DFT results

We ran r²SCAN+U on La3CoO7 [Cmcm] and found that its 5d orbital population per La atom (occupied states) is 1.1, its centre of gravity of the occupied La 5d states with respect to the Fermi energy is -2.23 eV, its 4f orbital population per La atom (occupied states) is 0.2, its centre of gravity of the occupied La 4f states with respect to the Fermi energy is -1.29 eV, its 3d orbital population per Co atom (occupied states) is 6.8 and its centre of gravity of the occupied Co 3d states with respect to the Fermi energy is -4.57 eV. When LuBiCd2O6 [R-3] is calculated with r²SCAN, the 5d orbital population per Lu atom (occupied states) is 1.3, the occupied Lu 5d band centre relative to the VBM is -2.59 eV, the 4f orbital population per Lu atom (occupied states) is 14, the occupied Lu 4f band centre relative to the VBM is -1.44 eV, the 6s orbital population per Bi atom (occupied states) is 1.0 and the occupied Bi 6s band centre relative to the VBM is -8.56 eV. When ScNi₂Pd [P4/mmm, #123] is calculated with r²SCAN, the 3d orbital population per Sc atom (occupied states) is 2.0, the centre of gravity of the occupied Sc 3d states with respect to the Fermi energy is -2.53 eV, the 3d orbital population per Ni atom (occupied states) is 8.9, the centre of gravity of the occupied Ni 3d states with respect to the Fermi energy is -1.61 eV, the 4d orbital population per Pd atom (occupied states) is 9.3 and the centre of gravity of the occupied Pd 4d states with respect to the Fermi energy is -3.63 eV. When Zr₁₀Ga₃Bi₃ [P6̄2m, #189] is calculated with r²SCAN, the 6s orbital population per Bi atom (occupied states) is 1.5, the centre of gravity of the occupied Bi 6s states with respect to the Fermi energy is -12.03 eV, the 6p orbital population per Bi atom (occupied states) is 3.5 and the centre of gravity of the occupied Bi 6p states with respect to the Fermi energy is -3.70 eV. We ran r²SCAN on YTaPt6 [P4/mmm] and found that its 4d orbital population per Y atom (occupied states) is 2.2, its centre of gravity of the occupied Y 4d states with respect to the Fermi energy is -4.29 eV, its 5d orbital population per Ta atom (occupied states) is 3.7, its centre of gravity of the occupied Ta 5d states with respect to the Fermi energy is -4.78 eV, its 5d orbital population per Pt atom (occupied states) is 8.9 and its centre of gravity of the occupied Pt 5d states with respect to the Fermi energy is -4.27 eV. When La2P3 [R-3m] is calculated with r²SCAN, the 5d orbital population per La atom (occupied states) is 2.0, the centre of gravity of the occupied La 5d states with respect to the Fermi energy is -3.12 eV, the 4f orbital population per La atom (occupied states) is 0.2, the centre of gravity of the occupied La 4f states with respect to the Fermi energy is -1.66 eV, the 3p orbital population per P atom (occupied states) is 3.5 and the centre of gravity of the occupied P 3p states with respect to the Fermi energy is -3.15 eV. When LaN₂ [C2/c, #15] is calculated with r²SCAN, the 5d orbital population per La atom (occupied states) is 1.6, the centre of gravity of the occupied La 5d states with respect to the Fermi energy is -4.01 eV, the 4f orbital population per La atom (occupied states) is 0.3, the centre of gravity of the occupied La 4f states with respect to the Fermi energy is -2.08 eV, the 2p orbital population per N atom (occupied states) is 3.4 and the centre of gravity of the occupied N 2p states with respect to the Fermi energy is -5.32 eV. When C18H10Cl6N4 [C2/c] is calculated with r²SCAN+rVV10, the 2p orbital population per C atom (occupied states) is 2.6, the occupied C 2p band centre relative to the VBM is -5.46 eV, the 1s orbital population per H atom (occupied states) is 0.7, the occupied H 1s band centre relative to the VBM is -6.28 eV, the 2p orbital population per N atom (occupied states) is 3.5 and the occupied N 2p band centre relative to the VBM is -3.64 eV. We ran r²SCAN on ZrRu₂Si₂ [I4/mmm, #139] and found that its 4d orbital population per Zr atom (occupied states) is 2.8, its centre of gravity of the occupied Zr 4d states with respect to the Fermi energy is -2.55 eV, its 4d orbital population per Ru atom (occupied states) is 7.5, its centre of gravity of the occupied Ru 4d states with respect to the Fermi energy is -2.78 eV, its 3p orbital population per Si atom (occupied states) is 2.8 and its centre of gravity of the occupied Si 3p states with respect to the Fermi energy is -3.98 eV. We ran r²SCAN on Mn₂Ni₃P [R3̄m, #166] and found that its 3d orbital population per Mn atom (occupied states) is 5.5, its centre of gravity of the occupied Mn 3d states with respect to the Fermi energy is -3.16 eV, its 3d orbital population per Ni atom (occupied states) is 8.9, its centre of gravity of the occupied Ni 3d states with respect to the Fermi energy is -2.27 eV, its 3p orbital population per P atom (occupied states) is 3.9 and its centre of gravity of the occupied P 3p states with respect to the Fermi energy is -5.80 eV. When Nb₆CoGa₂ [P6̄2m, #189] is calculated with r²SCAN, the 4d orbital population per Nb atom (occupied states) is 4.2, the centre of gravity of the occupied Nb 4d states with respect to the Fermi energy is -1.98 eV, the 3d orbital population per Co atom (occupied states) is 7.8, the centre of gravity of the occupied Co 3d states with respect to the Fermi energy is -2.48 eV, the 4s orbital population per Ga atom (occupied states) is 1.0 and the centre of gravity of the occupied Ga 4s states with respect to the Fermi energy is -6.91 eV. We ran r²SCAN on GaSb₂O₆ [P4₂/mnm, #136] and found that its 5p orbital population per Sb atom (occupied states) is 1.1, its centre of gravity of the occupied Sb 5p states with respect to the Fermi energy is -8.02 eV, its 2p orbital population per O atom (occupied states) is 4.8 and its centre of gravity of the occupied O 2p states with respect to the Fermi energy is -6.09 eV. We ran r²SCAN on EuP5O14 [P21/c] and found that its 2p orbital population per O atom (occupied states) is 4.9 and its occupied O 2p band centre relative to the VBM is -3.08 eV. When LaRuIn [C2/m] is calculated with r²SCAN, the 5d orbital population per La atom (occupied states) is 2.2, the centre of gravity of the occupied La 5d states with respect to the Fermi energy is -2.15 eV, the 4f orbital population per La atom (occupied states) is 0.3, the centre of gravity of the occupied La 4f states with respect to the Fermi energy is -1.42 eV, the 4d orbital population per Ru atom (occupied states) is 7.4 and the centre of gravity of the occupied Ru 4d states with respect to the Fermi energy is -1.89 eV. We ran r²SCAN on MgZnSn [P6₃mc, #186] and found that its 3d orbital population per Zn atom (occupied states) is 10, its centre of gravity of the occupied Zn 3d states with respect to the Fermi energy is -8.09 eV, its 5s orbital population per Sn atom (occupied states) is 1.7, its centre of gravity of the occupied Sn 5s states with respect to the Fermi energy is -7.97 eV, its 5p orbital population per Sn atom (occupied states) is 4.1 and its centre of gravity of the occupied Sn 5p states with respect to the Fermi energy is -3.09 eV. When Sc₄PdCu₂Zn [R3̄m, #166] is calculated with r²SCAN, the 3d orbital population per Sc atom (occupied states) is 1.9, the centre of gravity of the occupied Sc 3d states with respect to the Fermi energy is -1.93 eV, the 4d orbital population per Pd atom (occupied states) is 9.3, the centre of gravity of the occupied Pd 4d states with respect to the Fermi energy is -3.82 eV, the 3d orbital population per Cu atom (occupied states) is 9.7 and the centre of gravity of the occupied Cu 3d states with respect to the Fermi energy is -3.27 eV.